Simulation summary

N12 run on monoclinic In₅N₂PSbAs (space group Cm) finished: DOS near E_F (about ±0.4 eV) = 0.140 states/eV per atom
r²SCAN run on C54 titanium disilicide (space group Fddd), +2.4% uniaxial deformation along [100] finished: DOS near E_F (about ±0.2 eV) = 0.340 states/eV per atom, E_strain = 7.589 meV/atom, tension-positive uniaxial stress = 6.885 GPa
SevenNet-l3i5 (machine-learned potential) run on ScNi2Pb (space group Fm-3m) finished: average volume per atom = 15.8 Å^3/atom
PBEsol run on monoclinic Sc₄AsSbPBi (space group P2/m) finished: B_0 = 80 GPa
TM run on cubic AgCa₂Si (space group Fm-3m) finished: average volume per atom = 23.1 Å^3/atom
PBEsol run on orthorhombic V₂Sn₂CGe₃ (space group Pmm2), at the lattice parameters of Sn₂Si₂CGe₃ finished: DOS near E_F (about ±0.2 eV) = 0.783 states/eV per atom, degree of spin polarisation around E_F = 23.91 %, maximum site-projected spin moment = 0.799 Bohr magnetons
r²SCAN run on Ta3Rh (space group Pm-3n) (remark: without LO-TO splitting) finished: highest-frequency Γ mode without LO–TO splitting = 274 1/cm
r²SCAN run on TiCuGaAl (space group Pmmm), on the lattice of HfCuGaAl finished: DOS near E_F (about ±0.2 eV) = 0.457 states/eV per atom, average Fermi velocity = 4.660 10⁵ m/s
PET-MAD-S 1.6 (machine-learned potential) run on orthorhombic Au₂TaMg (space group Pmmm) finished: formation energy per atom = -0.27 eV/atom
optB86b-vdW run on cubic AlMgPt₆ (space group Fm-3m) finished: DOS near E_F (about ±0.4 eV) = 0.677 states/eV per atom, isotropic shear modulus μ (Hill approximation) = 91.99 GPa, E_VRH = 242.3 GPa, excess enthalpy over a mechanical mixture of I4/mcm Pt₃Al and I4/mcm Pt₃Mg = 2.265 meV/atom, Poisson's ratio (Hill) = 0.317, longitudinal wave speed c_L in a polycrystal = 4.511 km/s
mTASK run on hexagonal HgCd₂S₃ (space group P6₃mc) finished: theoretical bandgap energy = 1.71 eV
r²SCAN run on triclinic Zn₃MgCd₂O₆ (space group P1) finished: electron effective mass m* = 0.18 mₑ